First-principles data

| compound | space group | system | method | remark | result |
|---|---|---|---|---|---|
| β-ZrF4(100) bearing one additional ZrF4 unit | - | reaction Zr(CH3CN)* + 4 F* → ZrF4(CH3CN)(g) at the added Zr atom (originally bonded to 6 F), A = 1.54 nm² per surface cell | HSE06-D3(BJ)//r²SCAN+rVV10 | not checked against measurements | energy to desorb the etch product 2.37 eV |
| Mo | Im-3m | B-C pair (interstitial B and interstitial C), 108-site supercell, 1.58 Å apart, sharing no host neighbours, B beside 4 Mo, C beside 4 Mo | r2SCAN meta-GGA | not checked against measurements; the interaction reaches far, so further shells and periodic images may matter | binding energy E_b (positive values indicate an attractive interaction) -0.973 eV |
| gas-phase reaction of IrCl3 with HI giving the oxidative-addition product IrHCl3I | - | - | CCSD(T)//ωB97X-D3(BJ) | the same calculation in ωB97M-V missed its lab check on transition metals' reaction enthalpies; strong spin-orbit coupling is left out | enthalpy of reaction at 298 K -64.8 kJ/mol |
| zinc-blende Si0.5Ge0.5 | - | B(Ge)-P(Ge), ordered alloy, charge state 0, Cs symmetry | HSE06 at r²SCAN's lattice | - | average B–Si bond length (4 bonds of the defect B, 64-site supercell, single k-point) 2.101 angstrom; average P–Si bond length (4 bonds of the defect P, 64-site supercell, single k-point) 2.381 angstrom |
| dissociation of adsorbed Al(C2H5)3 into adsorbed Al(C2H5)2 and C2H5 on the Al/Sc-terminated Al3Sc(111) surface bearing 6.9 Br atoms per nm² | - | lateral cell area: 1.16 nm² | optB88-vdW//rev-vdW-DF2 | the same calculation in rev-vdW-DF2 missed its lab check on clean surfaces' barriers; it binds differently on the clean surface | TS energy shift, covered minus clean surface, gas-referenced 1.52 eV |
| monoclinic hafnia | P2_1/c | La(Hf)-N(O), charge -1, spin 1/2, on the O site with 4 Hf at a mean 2.20 Å, about C1 symmetry, nucleus: O with 2 Hf at 1.97 to 2.05 Å and 1 La at 2.23 Å, 4.45 Å from the atom with the most spin | HSE06 hybrid DFT | this charge is never the stable one | isotropic ¹⁷O hyperfine constant A_iso -8.28 MHz; A_dip(¹⁷O) (A∥ = A_iso + 2A_dip) -2.95 MHz; electric quadrupole interaction constant eQV_zz/h of O-17 1.52 MHz; EFG asymmetry parameter η 0.42; Voronoi spin population of the atom 0.017 electrons; l = 0 projected spin population in the atom's PAW sphere 0.001 electrons |
| interstitial F at the coincidence interface of B20 CoSi(001) with two sheets of graphene | - | interfacial area of 0.77 nm² per solute, 4:15 surface-cell matching, rotated 15°, strains of 0.8% and -3% applied to the graphene | RPBE+D4 | the same calculation in r2SCAN missed its lab check; an idealized interface, with no sites tried inside the graphene; the interface was relaxed in a higher electronic state; the host has moments that may be an artifact | change in Griffith work of interfacial separation per solute atom (Rice-Wang, negative if embrittling), solute on the CoSi fracture surface -1.08 eV |
| interstitial hydrogen in amorphous gallium tin zinc oxide (Ga:Sn:Zn = 1:2:4) | - | - | HSE06 hybrid DFT | a learned potential made the glass; not checked against measurements; a larger cell would probably lower r2SCAN's barrier at some sites | standard deviation across sites of the minimum activation energy for a single hop of H from a metal to a hydroxyl, in the -1 charge state 0.47 eV |